Crystal & Space group & Method & Remark & Result \\
\hline
K3F2Cl & P-3m1 & r2SCAN & without LO-TO splitting & top zone-centre optical mode 261 cm⁻¹ \\
TiTaNi & Fmmm & PBEsol & - & formation energy -0.28 eV per atom \\
Ba3Sc2O6 & I4/mmm & PBEsol & without LO-TO splitting & top zone-centre optical mode 630 cm⁻¹ \\
SrAgGaGe2 & I-4m2 & r2SCAN & - & electronic density of states near the Fermi level (within about 0.2 eV) 0.238 states/eV per atom; unscreened plasma energy averaged over polarisation directions 3.109 eV; ħω_p,ab 3.075 eV; ωp ∥ c 3.175 eV; directionally averaged resistivity–mean free path product 37.13 10⁻¹⁶ Ω m²; ρλ figure of merit for basal-plane transport 38.31 10⁻¹⁶ Ω m² \\